Formula, Case, Method, Magnetic moment within the TiO's atomic spheres (at 110.12 fs) [μB], Magnetic moment within the TiO's atomic spheres (at 149.42 fs) [μB], Magnetic moment within the TiO's atomic spheres (at 197.08 fs) [μB]
"O-substituted TiN(100) (8.4 O per nm² on N sites), initially bare", "recoil ejection of TiO from the surface, collective outward surface-normal recoil of 10.32 eV on TiO with its co-shared ligands, 2 Ti-N, 2 Ti-O and 4 O-Ti substrate bonds, Ti 0.36 Å below the highest atom, 0.71 nm² cell, 0 K, one trajectory", r2SCAN molecular dynamics, 1.08, 1.05, 1.16